With harmonic transition-state theory on r2SCAN+rVV10//rev-vdW-DF2, we obtain for the reaction BH2I* → BHI* + H* on Mo(321) (remark: the same calculation in rev-vdW-DF2 missed its lab check on barriers) a log10 of the forward rate constant in s⁻¹ at 200 °C of 7.0, a log10 of the forward rate constant in s⁻¹ at 300 °C of 8.1, a log10 of the forward rate constant in s⁻¹ at 400 °C of 8.9, a log10 of the site-normalized backward rate constant in s⁻¹ at unit coverages, 300 °C of 8.1 and a common logarithm of the reaction probability per molecule striking the surface from the gas at 300 °C of 0.0.